DFT results

Calculations on BaBiBS4 in P-1 with DFT (r2SCAN) yield a cell length a of 6.270 Å, a b lattice parameter of 7.675 Å and a c-axis length of 8.202 Å.

With DFT (r2SCAN), we obtain for Sc2TiZnN in P2/m a cell length a of 4.136 Å, a b lattice parameter of 4.356 Å and a c-axis length of 4.356 Å.

Calculations on NaSnF2Br in P21/m with DFT (PBEsol) yield a cell length a of 6.562 Å, a b lattice parameter of 4.045 Å, a c-axis length of 7.876 Å, a density of 4.219 g/cc, an average nearest-neighbour interatomic distance of 2.371 Å and a ∠(a, c) of the conventional cell of 102.1 °.

Calculations on ZrTiGeSi3 in C2221 with DFT (r2SCAN) yield a cell length a of 5.006 Å, a b lattice parameter of 8.560 Å and a c-axis length of 8.831 Å.

With DFT (r2SCAN), we obtain for a La-on-Sr substitution (LaSr) in SrMg2InSn in I4mm (1 out of 9) a cell length a of 4.701 Å, a c-axis length of 12.58 Å, a mean dopant–neighbour distance over the 16 closest atoms of 3.754 Å and a lattice volume change on a per-atom basis of -0.571 %.

With DFT (r2SCAN), we obtain for As substituting for N (site 6 of 8) in GaAl3N4 in R3m (4.17% As) a cell length a of 3.150 Å, a c-axis length of 61.72 Å, a mean dopant–neighbour distance over the 4 closest atoms of 2.257 Å and a lattice volume change on a per-atom basis of 3.605 %.

Calculations on Mn substituting for Ni (next to 12 Ni) in Pd3Ni5 in R-3m (20% Mn) with DFT (PBEsol) yield a cell length a of 2.637 Å, a c-axis length of 49.49 Å, a mean dopant–neighbour distance over the 12 closest atoms of 2.540 Å and a lattice volume change on a per-atom basis of 1.959 %.

With r2SCAN+D3(BJ), we obtain for a Br-on-Se substitution (BrSe) (site 4 of 4) in Zr3S2Se4 in P3m1 (1 out of 16) a cell length a of 3.742 Å, a c-axis length of 18.25 Å, a mean dopant–neighbour distance over the 3 closest atoms of 2.813 Å and a lattice volume change on a per-atom basis of -0.115 %.

Calculations on ordered Bi2S0.5Te2.5 in P1 with rVV10 yield a cell length a of 4.421 Å, a b lattice parameter of 7.644 Å and a c-axis length of 10.62 Å.

With DFT (r2SCAN), we obtain for a C-on-Sn substitution (CSn) (site 4 of 6) in ordered Si0.5Sn0.5 in Pmm2 (with 16.7% carbon) a cell length a of 3.979 Å, a b lattice parameter of 4.108 Å, a c-axis length of 17.53 Å, a mean dopant–neighbour distance over the 4 closest atoms of 2.316 Å and a lattice volume change on a per-atom basis of -11.66 %.

Calculations on a F-on-B substitution (FB) (site 2 of 6) in Na3B20 in P2/m (1 out of 40) with DFT (r2SCAN) yield a cell length a of 5.670 Å, a b lattice parameter of 4.227 Å, a c-axis length of 9.754 Å, a mean dopant–neighbour distance over the 5 closest atoms of 2.242 Å and a lattice volume change on a per-atom basis of 2.453 %.

Calculations on Mg4PdAg2 in R-3m with DFT (r2SCAN) yield a cell length a of 4.572 Å and a c-axis length of 22.18 Å.

Calculations on V3Mo2Ru in P4/mmm with DFT (r2SCAN) yield a cell length a of 3.031 Å, a c-axis length of 9.138 Å, a density of 8.818 g/cc, an average nearest-neighbour interatomic distance of 2.626 Å and a shortest interatomic distance of 2.623 Å.

With DFT (r2SCAN), we obtain for a Ni-on-Ag substitution (NiAg) (next to 6 Ag, 4 Au and 2 Pt) in PtAuAg2 in Pmm2 (1 out of 16) a cell length a of 2.815 Å, a b lattice parameter of 4.106 Å, a c-axis length of 5.715 Å, a mean dopant–neighbour distance over the 12 closest atoms of 2.814 Å and a lattice volume change on a per-atom basis of -1.131 %.

With DFT (r2SCAN), we obtain for a Co-on-Fe substitution (CoFe) in ScFeSi in P4/nmm (1 out of 8) a cell length a of 3.916 Å, a c-axis length of 6.017 Å, a mean dopant–neighbour distance over the 4 closest atoms of 2.304 Å and a lattice volume change on a per-atom basis of -0.326 %.

With DFT (r2SCAN), we obtain for a Ga-on-Ge substitution (GaGe) (site 1 of 2) in Ag4HgGe2S7 in Cc (1 out of 4) a cell length a of 17.63 Å, a b lattice parameter of 6.822 Å, a c-axis length of 10.58 Å, a mean dopant–neighbour distance over the 4 closest atoms of 2.283 Å and a lattice volume change on a per-atom basis of 0.113 %.

Calculations on a Sc-on-Ti substitution (ScTi) in HfTiSi in P31m (1 out of 9) with DFT (r2SCAN) yield a cell length a of 7.026 Å, a c-axis length of 3.648 Å, a mean dopant–neighbour distance over the 4 closest atoms of 2.654 Å and a lattice volume change on a per-atom basis of 1.204 %.

With DFT (r2SCAN), we obtain for K2AgAs in Cmcm a cell length a of 9.994 Å, a b lattice parameter of 7.912 Å and a c-axis length of 6.015 Å.

With HSE06+D3, we obtain for Ga2TeSe in Pnma a cell length a of 16.99 Å, a b lattice parameter of 3.922 Å, a c-axis length of 6.771 Å, a density of 5.095 g/cc, an average nearest-neighbour interatomic distance of 2.499 Å and a mean interlayer spacing ⟨d⟩ of 8.495 Å.

Calculations on MgIn2GeO6 in R3 with hybrid DFT (HSE06) yield a cell length a of 5.238 Å and a c-axis length of 13.86 Å.

With DFT (r2SCAN), we obtain for B4 magnesium selenide a cell length a of 4.222 Å and a c-axis length of 6.813 Å. In the lab, it shows a = 4.145, c = 6.723 Å (hexagonal).

With DFT (r2SCAN), we obtain for Cd substituting for Al (site 2 of 3) in Al3P2As in Cmc21 (1 in 36) a cell length a of 3.896 Å, a b lattice parameter of 20.44 Å, a c-axis length of 6.455 Å, a mean dopant–neighbour distance over the 4 closest atoms of 2.570 Å and a lattice volume change on a per-atom basis of 0.527 %.

Calculations on InGa2B2P5 in R3m with DFT (r2SCAN) yield a cell length a of 3.657 Å and a c-axis length of 45.92 Å.

With DFT (r2SCAN), we obtain for AgCu5Zn4 in P4/mmm (remark: doubtful: the k-mesh, or the interpolation on it, may be too coarse) a cell length a of 2.853 Å and a c-axis length of 15.75 Å.

Calculations on MgCu2SnSe4 in Pmn21 with DFT (r2SCAN) yield a cell length a of 8.171 Å, a b lattice parameter of 7.024 Å, a c-axis length of 6.702 Å, a density of 5.060 g/cc, an average nearest-neighbour interatomic distance of 2.457 Å and a shortest interatomic distance of 2.414 Å. As measured, MgCu2SnSe4 (tetragonal, I-42m) has a density of 5.188 g/cm³ (directly measured density).

With DFT (r2SCAN), we obtain for a Co-on-Al substitution (CoAl) in Heusler TiCu2Al (1 out of 8) a cell length a of 5.965 Å, a mean dopant–neighbour distance over the 8 closest atoms of 2.620 Å and a lattice volume change on a per-atom basis of -0.788 %.

With DFT (r2SCAN), we obtain for RbInBiH in R3m a cell length a of 4.712 Å and a c-axis length of 20.24 Å.

Calculations on Se substituting for S (next to 2 Ba and 4 Sr) in BaSr3S4 in Cmmm (1 in 16) with DFT (r2SCAN) yield a cell length a of 8.718 Å, a b lattice parameter of 12.31 Å, a c-axis length of 4.353 Å, a mean dopant–neighbour distance over the 6 closest atoms of 3.128 Å and a lattice volume change on a per-atom basis of 0.757 %.

With DFT (r2SCAN), we obtain for Pd substituting for Ni in La4Pt3Ni in Pmm2 (1 in 4) a cell length a of 3.972 Å, a b lattice parameter of 4.497 Å, a c-axis length of 11.16 Å, a mean dopant–neighbour distance over the 9 closest atoms of 3.094 Å and a lattice volume change on a per-atom basis of 0.609 %.

Calculations on Ti4NbAl11 in P4mm with DFT (r2SCAN) yield a cell length a of 3.908 Å and a c-axis length of 16.49 Å.

Calculations on CaPtPdIn in F-43m with DFT (r2SCAN) yield a cell length a of 6.715 Å.

Calculations on UPS in P4/nmm with DFT (PBEsol) yield a cell length a of 3.713 Å and a c-axis length of 7.767 Å. In experiments on UPS (P4/nmm), a = 3.813, c = 7.981 Å (ZrSiS type).